Simulation summary

monoclinic ordered Hg<sub>0.5</sub>Cd<sub>0.25</sub>Zn<sub>0.25</sub>S (Cm), (11-9) facet by r2SCAN meta-GGA => specific surface energy 0.35 J/m^2
rhombohedral Bi2 Cd3 F10 O1 (R-3m) by r²SCAN+rVV10 => E<sub>form</sub> -2.41 eV/atom
cubic O6 Ra2 Ta1 Zr1 (Fm-3m) by r2SCAN meta-GGA => cell volume per atom 14.7 Å³/atom
monoclinic Ca3 S4 Si1 Y2 (C2/m), neutral sulfur vacancy, S-rich by r2SCAN meta-GGA => E<sub>form</sub> 4.70 eV